* Ga-Zn-O in the amorphous phase (Ga:Zn at. ratio 1:5), Zn atom (bonded to 4 O; 2.67 Å from the defect) at interstitial H (charge +1; as a hydroxyl; nearest metals Zn at 2.5 Å, Zn at 2.6 Å, Zn at 2.6 Å, Zn at 2.7 Å and Zn at 2.7 Å): r2SCAN meta-GGA (remark: such values missed their lab check; a learned potential made the glass; includes a lasting rearrangement of the glass) ⁶⁷Zn quadrupole coupling constant (C_Q) 25.8 MHz, EFG asymmetry parameter η 0.37
* In-Ga-Zn oxide (amorphous, 1:3:6 metal atomic ratio), Zn atom (bonded to 5 O; 3.82 Å from the defect) at interstitial H (charge +1; as a hydroxyl; nearest metals Ga at 2.4 Å, Zn at 2.6 Å, Zn at 2.6 Å, Ga at 2.8 Å and Zn at 3.1 Å): r2SCAN meta-GGA (remark: such values missed their lab check; a learned potential made the glass) ⁶⁷Zn quadrupole coupling constant (C_Q) -27.2 MHz, EFG asymmetry parameter η 0.43
* Ga-Zn-O in the amorphous phase (Ga:Zn at. ratio 1:2), Zn atom (bonded to 4 O; 3.24 Å from the defect) at an O vacancy holding two H (charge 0; as two H on metals; the missing O was bonded to 1 Ga and 3 Zn; nearest metals Ga at 1.8 Å, Zn at 2.1 Å, Zn at 2.2 Å, Zn at 3.1 Å and Zn at 3.2 Å): r2SCAN meta-GGA (remark: such values missed their lab check; a learned potential made the glass; includes a lasting rearrangement of the glass) ⁶⁷Zn quadrupole coupling constant (C_Q) 37.9 MHz, EFG asymmetry parameter η 0.17
* In-Ga-Zn oxide (amorphous, 5:1:6 metal atomic ratio), Zn atom (bonded to 4 O; 2.63 Å from the defect) at interstitial H (charge -1; as a hydroxyl; nearest metals Zn at 2.6 Å, In at 2.7 Å, Ga at 2.8 Å, Zn at 2.8 Å and In at 2.8 Å): HSE06 on r2SCAN geometries (remark: such values missed their lab check; a learned potential made the glass; it may ionize in a larger cell; metals trap two of the electrons, and in HSE06 such forms are almost never as stable as charge +1) ⁶⁷Zn quadrupole coupling constant (C_Q) 16.9 MHz
* In-Zn-O in the amorphous phase (In:Zn at. ratio 1:2), Zn atom (bonded to 4 O; 2.62 Å from the defect) at interstitial H (charge +1; as a hydroxyl; nearest metals Zn at 2.5 Å, In at 2.6 Å, Zn at 2.6 Å, Zn at 2.6 Å and In at 3.0 Å): r2SCAN meta-GGA (remark: such values missed their lab check; a learned potential made the glass; includes a lasting rearrangement of the glass) ⁶⁷Zn quadrupole coupling constant (C_Q) 19.5 MHz, EFG asymmetry parameter η 0.47
* amorphous In-Zn oxide (In:Zn = 2:1), Zn atom (bonded to 4 O; 3.91 Å from the defect) at an O vacancy holding one H (charge +1; as H on metal; the missing O was bonded to 3 In; nearest metals In at 2.0 Å, In at 2.3 Å, In at 3.4 Å, In at 3.6 Å and In at 3.8 Å): LAK on r2SCAN geometries (remark: such values missed their lab check; a learned potential made the glass) ⁶⁷Zn quadrupole coupling constant (C_Q) 23.4 MHz
* In-Ga-Zn oxide (amorphous, 1:1:4 metal atomic ratio), Zn atom (bonded to 3 O and 1 H; to 4 O without the defect; 1.71 Å from the defect) at interstitial H (charge -1; as H on metal; nearest metals Zn at 1.6 Å, Zn at 1.7 Å, In at 2.9 Å, In at 2.9 Å and Zn at 3.0 Å): LAK on r2SCAN geometries (remark: such values missed their lab check; a learned potential made the glass; usually not the lowest form at this charge) ⁶⁷Zn quadrupole coupling constant (C_Q) -19.9 MHz
* In-Ga-Zn oxide (amorphous, 1:3:2 metal atomic ratio), Zn atom (bonded to 4 O; 3.78 Å from the defect) at an O vacancy holding one H (charge -1; as H on metal; the missing O was bonded to 2 In, 1 Ga and 1 Zn; nearest metals Ga at 2.1 Å, In at 2.2 Å, Zn at 2.2 Å, In at 2.4 Å and Zn at 3.2 Å): r2SCAN meta-GGA (remark: such values missed their lab check; a learned potential made the glass; it may ionize in a larger cell; metals trap two of the electrons, and in HSE06 such forms are almost never as stable as charge +1; the sign means little, as η is near 1) ⁶⁷Zn quadrupole coupling constant (C_Q) -21.8 MHz, EFG asymmetry parameter η 0.90